First-principles data

Within GGA-PBEsol, Ni at the Σ13 (510) symmetric tilt boundary with a [001] tilt axis in bcc molybdenum (1.32 solutes per nm² of boundary) (remark: the same calculation in r2SCAN missed its lab check) is found to have a strongest-binding-site segregation energy, relative to the most stable site in bulk Mo (negative if bound) of -1.54 eV.